First-principles data

Q: What does r2SCAN+rVV10 with HSE06 band edges give for a cobalt(0001)/lithium fluoride (110) (rock salt type) stack?
A: The Ec − EF at the interface is 6.04 eV.

Q: What does r2SCAN with HSE06 band edges give for tungsten mononitride/Ga₂AsP(110) (remark: this method failed its lab check)?
A: The Ec − EF at the interface is 1.55 eV and the EF − Ev at the interface is 0.25 eV.

Q: What does r2SCAN with HSE06 band edges give for Nb₂AlC/c-BN(110) (remark: this method failed its lab check)?
A: The Ec − EF at the interface is 3.09 eV and the EF − Ev at the interface is 2.70 eV.

Task: estimate the r2SCAN+rVV10 with HSE06 band edges result for lutetium monosulfide (100) on a BaCu₂S₂(100) substrate (remark: this method failed a lab check: a barrier's change between two metals on one substrate).
Answer: Ec − EF at the interface 0.47 eV and EF − Ev at the interface 1.56 eV

Q: What does r2SCAN with HSE06 band edges give for SrSi on Si(111), with segregated Ti (remark: this method failed its lab check)?
A: The Ec − EF at the interface is 0.35 eV and the EF − Ev at the interface is 0.77 eV.

Q: What does r2SCAN with HSE06 band edges give for Ta₂Ni/3C-SiC(001) (remark: this method failed its lab check)?
A: The Ec − EF at the interface is 0.46 eV and the EF − Ev at the interface is 1.76 eV.

Task: estimate the r2SCAN+rVV10 with HSE06 band edges result for iron rhodium (110) on a scandium(III) telluride (001) substrate (remark: this method failed a lab check: a barrier's change between two metals on one substrate).
Answer: Ec − EF at the interface 0.17 eV and EF − Ev at the interface 0.16 eV

Task: estimate the r2SCAN with HSE06 band edges result for Pd₃P/germanium(110) (remark: this method failed its lab check).
Answer: Ec − EF at the interface 0.62 eV and EF − Ev at the interface 0.04 eV